Simulation summary

With DFT (PBE), we obtain for half-Heusler LiMgBi (F-43m) a crystal density of 5.01 g/cm³ and an atomisation energy per atom of 2.31 eV/atom.
With DFT (PBE), we obtain for disodium dimolybdate (P3̄1m, #162) a crystal density of 2.71 g/cm³, an E_compound − E_competing phases of -32 meV atom⁻¹ and an atomisation energy per atom of 5.40 eV/atom. Experiment gives Na2Mo2O7 (orthorhombic, Cmce) a density of 3.53 g/cm³.